Simulation summary

With r2SCAN, we obtain for tetragonal Cd1 Pt2 Zn1 (P4/mmm) a dω/dP of the highest-frequency Γ-point mode of 2.45 cm⁻¹ per GPa, a mode Grüneisen parameter γi for the highest zone-centre optical mode of 2.06, a pressure derivative of the highest Raman-active phonon frequency of 1.56 cm⁻¹ per GPa, a min. mode Gruneisen parameter at Γ (wavenumbers over 50 cm⁻¹) of 2.06, a bulk modulus under hydrostatic pressure of 175 GPa and a frequency of the highest optical mode at q = 0 neglecting LO–TO splitting of 208 cm^-1.